Calculated properties

Compound & Symmetry & Case & Functional & Remark & Result \\
\hline
ordered Zr$_{0.5}$Ti$_{0.5}$Te$_2$ & C2/m & - & rVV10 & - & volume 30 Å³/atom \\
ordered Cd$_{0.4}$Hg$_{0.6}$Te & R3m & (0001) biaxial strain, ε = -2% & DFT-PBEsol & without LO-TO splitting & highest zone-center phonon 156 cm-1 \\
Na2InAlSe4 & I-4 & - & DFT-r2SCAN & - & formation energy -1.1 eV/atom \\
Zn$_2$NiCoZr$_2$Sc$_2$ & I4mm & - & DFT-r2SCAN & - & formation energy -0.3 eV/atom \\